monoclinic Ba2GaGe2K2 (space group Pm)
functional: DFT-r2SCAN
net spin moment: 0.00 Bohr magnetons per atom

orthorhombic manganese(III) fluoride (space group P212121)
functional: r²SCAN+U
net spin moment: 1.00 Bohr magnetons per atom

hexagonal N5Ti3Y (space group P63/mmc)
functional: DFT-r2SCAN
net spin moment: 0.00 Bohr magnetons per atom

monoclinic NiRhTe4 (space group P21/c)
functional: DFT-r2SCAN
net spin moment: 0.00 Bohr magnetons per atom

hexagonal MoN4SiZn2 (space group P63/mmc)
functional: DFT-r2SCAN
net spin moment: 0.00 Bohr magnetons per atom

orthorhombic Ga5Ge3 (space group Cmcm)
functional: DFT-r2SCAN
net spin moment: 0.00 Bohr magnetons per atom

tetragonal As2BrHMn4 (space group P-4m2)
functional: DFT-r2SCAN
net spin moment: 0.00 Bohr magnetons per atom

orthorhombic Cs2P2Si (space group Ibam)
functional: DFT-r2SCAN
net spin moment: 0.00 Bohr magnetons per atom

orthorhombic Cl9Mn5Te (space group P21212)
functional: r²SCAN+rVV10
net spin moment: 0.00 Bohr magnetons per atom

BaMn3FeF11 (space group R3c)
functional: DFT-r2SCAN
net spin moment: 0.62 Bohr magnetons per atom

rhombohedral Co2FeNb2Sb3 (space group R3m)
functional: DFT-r2SCAN
net spin moment: 0.00 Bohr magnetons per atom

Lu2MoO5 (space group P2/m)
functional: DFT-r2SCAN
net spin moment: 0.00 Bohr magnetons per atom

monoclinic C2V3 (space group C2/m)
functional: DFT-r2SCAN
remark: the magnetic order is undecided
net spin moment: 0.05 Bohr magnetons per atom

monoclinic Ag2HfO5Pt (space group P21/m)
functional: DFT-r2SCAN
net spin moment: 0.00 Bohr magnetons per atom

Sc2GaTiO6 (space group P1)
functional: r²SCAN+U
remark: the magnetic order is undecided
net spin moment: 0.03 Bohr magnetons per atom

monoclinic AgAlAu6Zn2 (space group P21)
functional: r²SCAN+rVV10
net spin moment: 0.00 Bohr magnetons per atom